Simulation summary

HSE06 run on BN (P6̄m2), substitutional gold impurity at the boron site (Au_B) (site 1 of 2), with 12.5% gold (remark: doubtful) finished: net spin magnetic moment per cell = 0.222 μB, largest single-site spin moment (m_max) = 0.045 μB
LDA run on Mg3Zn5S8 (P3m1), N substituting for S (site 5 of 8), 1 in 24 (remark: doubtful) finished: net spin magnetic moment per cell = 0.482 μB, largest single-site spin moment (m_max) = 0.245 μB
r²SCAN run on Gd3Au3Bi4 (I-43d), Sn substituting for Bi, 1 in 16 (remark: doubtful) finished: net spin magnetic moment per cell = 85 μB
LDA run on ZrFe₂Si (Fm3̄m), neutral zirconium vacancy defect (v_Zr), 32-atom supercell finished: net spin magnetic moment per cell = 20 μB, largest single-site spin moment (m_max) = 2.224 μB
optPBE-vdW run on KNaRu₂O₆ (C2/c), substitutional barium impurity at the potassium site (Ba_K), substitution level 1/4 (remark: not the ground state) finished: net spin magnetic moment per cell = 6.928 μB, largest single-site spin moment (m_max) = 0.601 μB
PBEsol run on Cd2Si2PAs3 (C2), Ge substituting for P, 1 in 4 (remark: doubtful: the moment doesn't fit the electron count, so bands are partly filled on this k-mesh) finished: net spin magnetic moment per cell = 0.557 μB, largest single-site spin moment (m_max) = 0.100 μB
r2SCAN+D3(BJ) run on Hf₂ZrTiO₈ (P4̄2m), neutral fluorine at an interstitial site (Fᵢ), 24-atom supercell finished: net spin magnetic moment per cell = 1 μB, largest single-site spin moment (m_max) = 0.114 μB
SCAN run on BiBr (P-1), Pb substituting for Bi (site 1 of 4), 1 in 16 finished: net spin magnetic moment per cell = 1 μB, largest single-site spin moment (m_max) = 0.290 μB
r2SCAN+rVV10 run on Ra2YOsO6 (I4/mmm), neutral Ra vacancy, 40-atom cell (remark: not the ground state) finished: net spin magnetic moment per cell = 10 μB, largest single-site spin moment (m_max) = 1.312 μB
PBEsol run on GdPS (Pnma), Br substituting for S (site 2 of 2), 1 in 16 (remark: doubtful) finished: net spin magnetic moment per cell = 112.1 μB, largest single-site spin moment (m_max) = 6.949 μB
r²SCAN run on La3ScO6 (Amm2), F substituting for O (next to 2 Sc), 1 in 18 finished: net spin magnetic moment per cell = 1 μB, largest single-site spin moment (m_max) = 0.093 μB
r2SCAN+D3(BJ) run on Ga₇As₃Sb₄ (Cm), neutral antimony antisite on the gallium site (Sb_Ga) (site 4 of 7), 42-atom supercell (remark: doubtful) finished: net spin magnetic moment per cell = 0.138 μB, largest single-site spin moment (m_max) = 0.026 μB
r2SCAN+D3(BJ)-ATM run on Al₂S₃ (I4₁md), neutral aluminum vacancy defect (v_Al), 40-atom supercell finished: net spin magnetic moment per cell = 1 μB, largest single-site spin moment (m_max) = 0.332 μB
N12 run on rhombohedral Bi₂Te₃, substitutional manganese impurity at the bismuth site (Mn_Bi), substitution level 1/14 finished: net spin magnetic moment per cell = 4 μB, largest single-site spin moment (m_max) = 3.741 μB
HSE06 run on SmBi₂O₄Cl (P4/mmm), substitutional bromine impurity at the chlorine site (Br_Cl), substitution level 1/4 finished: net spin magnetic moment per cell = 20 μB, largest single-site spin moment (m_max) = 4.973 μB
Hartree-Fock run on Cd3Zn4Te7 (R3m), Ag substituting for Cd (site 2 of 3), 1 in 9 (remark: doubtful) finished: net spin magnetic moment per cell = 0.000 μB, largest single-site spin moment (m_max) = 0.000 μB
r2SCAN+D3(BJ)-ATM run on In3N2As (P3m1), Sn substituting for As (site 2 of 2), 1 in 6 (remark: doubtful) finished: net spin magnetic moment per cell = 0.125 μB, largest single-site spin moment (m_max) = 0.028 μB
PBEsol run on InGaAl3N5 (Imm2), neutral Al vacancy (site 2 of 3), 50-atom cell finished: net spin magnetic moment per cell = 3 μB, largest single-site spin moment (m_max) = 0.478 μB
PBEsol run on Sr₂CuSi₂O₇ (P4̄2₁m), substitutional nitrogen impurity at the oxygen site (N_O) (site 1 of 3), with 7.14% nitrogen finished: net spin magnetic moment per cell = 3 μB, largest single-site spin moment (m_max) = 0.721 μB
r²SCAN run on YScO2 (R-3m), neutral Sc vacancy, 28-atom cell (remark: doubtful: the moment doesn't fit the electron count, so bands are partly filled on this k-mesh) finished: net spin magnetic moment per cell = 0.556 μB, largest single-site spin moment (m_max) = 0.018 μB
PBEsol run on ilmenite CdSnO₃, substitutional carbon impurity at the oxygen site (C_O), substitution level 1/24 finished: net spin magnetic moment per cell = 2 μB, largest single-site spin moment (m_max) = 0.964 μB
MS-B86bl run on LiRuF₆ (P312), neutral xenon at an interstitial site (Xeᵢ), 24-atom supercell finished: net spin magnetic moment per cell = 6.999 μB, largest single-site spin moment (m_max) = 2.087 μB
HSE06 run on Ga₇P₂As₃Sb₂ (P1), neutral arsenic vacancy defect (v_As) (site 3 of 3), 28-atom supercell (remark: doubtful) finished: net spin magnetic moment per cell = 0.000 μB, largest single-site spin moment (m_max) = 0.000 μB
PBEsol run on ThNCl (P4/nmm), Se substituting for Cl, 1 in 16 (remark: doubtful: the moment doesn't fit the electron count, so bands are partly filled on this k-mesh) finished: net spin magnetic moment per cell = 0.586 μB, largest single-site spin moment (m_max) = 0.071 μB